First-principles data

Q: What does r2SCAN meta-GGA give for GaZnNi2Ge2 [#160]?
A: The net spin moment is 0.00 μB per atom.

Task: estimate the HSEsol result for Zn16Ge15Sb32Po [P-4].
Answer: net spin moment 0.00 μB per atom

Q: What does r2SCANh give for MoCa2SrO6 [#2]?
A: The net spin moment is 0.00 μB per atom.

Task: estimate the r2SCAN+rVV10 result for Sn2MgCa2S5 [#166].
Answer: net spin moment 0.00 μB per atom

Task: estimate the r2SCAN meta-GGA result for Sn2MgSrO6 [#148].
Answer: net spin moment 0.00 μB per atom

Q: What does r2SCAN meta-GGA give for IrSr2LiO6 [#1] (remark: the magnetic order is undecided)?
A: The net spin moment is 0.20 μB per atom.

Task: estimate the DFT (PBEsol) result for Zr20Y17N40 [#166].
Answer: net spin moment 0.00 μB per atom

Q: What does r2SCANh give for W8RuMg23O48 [#1]?
A: The net spin moment is 0.00 μB per atom.

Task: estimate the r2SCAN meta-GGA result for AuHf2C [#59].
Answer: net spin moment 0.00 μB per atom

Q: What does r2SCAN meta-GGA give for AlIr2RhMgGe [#62]?
A: The net spin moment is 0.00 μB per atom.

Task: estimate the r2SCAN meta-GGA result for SnGa2Co3 [#129].
Answer: net spin moment 0.00 μB per atom

Q: What does r2SCAN meta-GGA give for cubic antiperovskite ZnNi3N?
A: The net spin moment is 0.00 μB per atom.

Task: estimate the r2SCAN meta-GGA result for K2Ge2SiO7 [#4].
Answer: net spin moment 0.00 μB per atom

Q: What does r2SCAN meta-GGA give for CuRh4MnBa4 [#10] (remark: the magnetic order is undecided)?
A: The net spin moment is 0.05 μB per atom.

Task: estimate the r2SCAN meta-GGA result for SnCa3O3Te [#31].
Answer: net spin moment 0.00 μB per atom

Task: estimate the r2SCAN meta-GGA result for Zn2CdMgS4 [#82].
Answer: net spin moment 0.00 μB per atom

Q: What does HSE06 hybrid DFT give for SrO2 [#15]?
A: The net spin moment is 0.00 μB per atom.

Task: estimate the r2SCAN+rVV10 result for Zr3Th2Y4O14Br2F2 [#164].
Answer: net spin moment 0.00 μB per atom

Q: What does r2SCAN meta-GGA give for Ga2Ge2O7 [P-1]?
A: The net spin moment is 0.00 μB per atom.

Task: estimate the r2SCAN meta-GGA result for MoSc2Si2 [#12].
Answer: net spin moment 0.00 μB per atom

Q: What does r2SCAN meta-GGA give for PtNi7 [#166] (remark: the magnetic order is undecided)?
A: The net spin moment is 0.00 μB per atom.

Q: What does r2SCAN+rVV10 give for GeSi5C6 [#156]?
A: The net spin moment is 0.00 μB per atom.

Task: estimate the r2SCAN meta-GGA result for Al3VZr2 [#166].
Answer: net spin moment 0.00 μB per atom

Task: estimate the r2SCAN meta-GGA result for rock-salt ScSb.
Answer: net spin moment 0.00 μB per atom

Task: estimate the HSE06 hybrid DFT result for Sr3TeO6 [#2].
Answer: net spin moment 0.00 μB per atom

Q: What does r2SCAN+rVV10 give for AlMg3K24I32 [#160]?
A: The net spin moment is 0.00 μB per atom.

Q: What does HSE06+D3 give for Sn3NiSb4 [#121]?
A: The net spin moment is 0.00 μB per atom.

Q: What does r2SCAN meta-GGA give for Pb3AgBa3 [#12]?
A: The net spin moment is 0.00 μB per atom.

Task: estimate the HSE06 hybrid DFT result for Cd8GeSi3O16 [#21].
Answer: net spin moment 0.00 μB per atom

Task: estimate the r2SCAN meta-GGA result for ZnI2 [#1].
Answer: net spin moment 0.00 μB per atom

Task: estimate the r2SCAN meta-GGA result for Au6Ta12N5 [#12].
Answer: net spin moment 0.00 μB per atom

Task: estimate the PBE0 result for Ga2CaSrLi2N4 [#2].
Answer: net spin moment 0.00 μB per atom